Computed values

* bare (110) face of Mo, one impact of a neutral 25 eV Ar atom, arriving at 90° to the surface plane, directed at a point 0.1 Å from the center of the broadest gap among the uppermost atoms, line of approach 1.56 and 1.72 Å from two top molybdenum atoms, target at 0 K, depths beneath the host's outermost atom, negative toward the vacuum: r2SCAN molecular dynamics (remark: one trajectory, not a mean) nearest-neighbor distance of the projectile at t = 48.8 fs 1.95 angstrom, nearest-neighbor distance of the projectile at t = 116.5 fs 2.93 angstrom, nearest-neighbor distance of the projectile at t = 137.1 fs 3.20 angstrom, nearest-neighbor distance of the projectile at t = 156.3 fs 3.55 angstrom, nearest-neighbor distance of the projectile at t = 193.9 fs 4.39 angstrom
* amorphous phase of In-Ga-Zn-O with 10:1:1 cation stoichiometry, O atom (bonded to 2 In and 1 Zn at 2.01 to 2.17 Å), no defects, quench #2: LAK on r2SCAN geometries (remark: such values missed their lab check; a learned potential made the glass) electric quadrupole coupling constant C_Q of the O-17 nucleus 2.94 MHz
* Si(100)-(2×1), with one NH2 and one H on each dimer, and every NH2 on the same side of the row, (dimethylamino)trimethylsilane adsorbed, 1.18 nm² cell: r2SCAN+rVV10 (remark: not checked against measurements) adsorption energy for molecular (undissociated) adsorption, negative if favorable -0.55 eV
* two-atom system of uncharged Ca and Re in free space, lowest electronic state found, unrestricted calculation: scalar-relativistic r2SCAN 2M_S at R = 0.3 Å 1, 2M_S at R = 0.35 Å 1, 2M_S at R = 0.4 Å 1, 2M_S at R = 0.45 Å 1, 2M_S at R = 0.5 Å 1, 2M_S at R = 0.6 Å 1
* NbCl5 adsorbed on Ru(0001)-(2×2)-O with 0.25 ML O in hcp hollows, not dissociated, surface concentration 0.99E14 cm-2: vdW-DF2 (remark: not checked against measurements) binding energy to the surface (negative if bound) -1.92 eV
* amorphous SiO2 with 4.1×10¹⁴ OH/cm², HfCl4 adsorbed on a full inhibitor layer of tris(dimethylamino)(methyl)silane (bound by SiMe(NMe2)3 + H* → SiC5H15N2* + C2H7N; 1.4 per nm²), less one molecule per cell,, 1.45 nm² periodic slab model: transition-state theory on optB88-vdW//r2SCAN+rVV10 (remark: not checked against measurements; one patch of a glass that a learned potential made; the slab has a lower form; with estimated vibrations) activation energy of non-dissociative desorption at 250 °C (Arrhenius) 1.47 eV, base-10 logarithm of the rate constant for desorption of the intact molecule in s⁻¹ at 150 °C 0.6, base-10 logarithm of the rate constant for desorption of the intact molecule in s⁻¹ at 250 °C 3.9, base-10 logarithm of the rate constant for desorption of the intact molecule in s⁻¹ at 350 °C 6.2
* [Ce(C5H7O2)(OH)(H2O)5]⁺ in aqueous solution, dodecahedral, doublet, ligand bound by 2 carbonyl O; ligand, in any protonation state: acetylacetonate: B3LYP-D4/C-PCM with 12 explicit outer waters mean bond length from Ce to the ligand's carbonyl O 2.493 Å, mean Ce–O(hydroxo) distance 2.382 angstrom, mean Ce–O(aqua) distance 2.633 angstrom, number of H-bonds donated by the solute to the outer waters 8, H-bond count with outer waters (solute as acceptor) 6
* two-atom system of uncharged Ag and Cd in free space, lowest electronic state found, unrestricted calculation: scalar-relativistic r2SCAN 2M_S at R = 0.8 Å 1, 2M_S at R = 0.9 Å 3, 2M_S at R = 1 Å 3, 2M_S at R = 1.1 Å 3, 2M_S at R = 1.2 Å 3, 2M_S at R = 1.3 Å 1
* intermediate in the gas-phase formation of MoH(O)Cl2 and BH2Cl from MoOCl3 and BH3 via ligand exchange, doublet, with both the old and the new bonds: ωB97X-D3(BJ) boron–chlorine distance for the bond that the reaction forms 1.93 angstrom, Mayer bond order for the boron–chlorine bond established in the course of the reaction 0.74
* amorphous Si3N4 (4.3 NH2/nm², 4.3 NH/nm²) after the reaction Mo(cht)(CO)3 → Mo(cht)(CO)2* + CO, H2 adsorbed, 1.16 nm² periodic slab model: rev-vdW-DF2//r2SCAN+rVV10 (remark: not checked against measurements; one patch of a glass that a learned potential made; the slab has a lower form) adsorption energy for molecular (undissociated) adsorption, negative if favorable -0.08 eV
* the aqueous cleavage of the Ge-O bond of GeH(GeH3)2-OH (a cluster model of germanium) by F⁻, 3 further explicit waters, etchant at 1 mol/L, associative path: ωB97M-V/C-PCM//B3LYP-D4 (remark: this method missed its lab check; no saddle was found, so a constrained structure stands in for it) ΔG_TS1 relative to the sum of the isolated reactants (Ge–F bond making, T = 25 °C) 59.2 kJ mol⁻¹, Gibbs free energy of TS3 (Ge-O bond cleavage) relative to the separated reactants at 25 °C 93.1 kJ mol⁻¹
* gas-phase dissociation IrCp(CNMe) → Ir(CNMe) + Cp, CNMe: methyl isocyanide: ωB97M-V//ωB97X-D3(BJ) (remark: not checked against measurements; a ground state's spin is unsure) energy required to break the bond at T = 0 K 3.17 eV
* P_Al at the Σ5 (310)[001] STGB of CsCl-type IrAl, Al-site substitution, d = 1.3 Å from the GB plane, GB area per solute 0.85 nm²: r²SCAN (remark: not checked against measurements) energy of the segregated solute minus that of the solute on a substitutional site in bulk IrAl -2.30 eV
* TaN–monoclinic HfO2–TaN junction with all three layers (001)-oriented, O atom (bonded to 2 Hf at 2.05 to 2.12 Å and 2 Ta at 2.27 to 2.49 Å; 1.8 Å into the monoclinic HfO2(001) from the electrode's outer plane) in a stack: LAK ΔSCF on r2SCAN geometries (remark: atoms' shifts narrowly missed their lab check; one small model of the interface; the stack has a lower, rebuilt form; the oxide's binding energies are probably too high) O 1s CEBE (zero at E_F, scale calibrated to one measured line) 531.42 eV
* the reaction BH2OC(CF3)(CHC(CF3)(O))* → BHOC(CF3)(CHC(CF3)(O))* + H* on Ir(111): r2SCAN+rVV10//rev-vdW-DF2 (remark: not checked against measurements; a bond is so stretched that an adsorbate may be little more than its pieces) surface reaction energy ΔE, each adsorbate in its own cell -0.45 eV
* bare m-HfO2(-111) surface, Xe atom (bonded to Hf of the surface) of reacted XeF2 (split into Xe (on Hf) and 2 × F (on Hf)), surface coverage 0.76 nm⁻²: HSE06 ΔSCF on r2SCAN+rVV10 geometries (remark: its lab check passed, but had no case like this; other products may be lower) Xe 3d5/2 binding energy (referenced to the vacuum level of the adsorbate-free surface, calibrated to one measured line) 675.79 eV